Calculated properties

gaseous Co(C2H4)2, name: bis(ethylene)cobalt | binary-encounter-Bethe (BEB) theory on G0W0 levels//ωB97X-D3(BJ) (remark: not checked against measurements; spin-contaminated) | total EI cross section (8 eV) 0.204 Å² | total EI cross section (10 eV) 0.801 Å² | total EI cross section (12 eV) 1.60 Å² | total EI cross section (15 eV) 3.23 Å² | total EI cross section (20 eV) 6.44 Å² | total EI cross section (30 eV) 11.2 Å²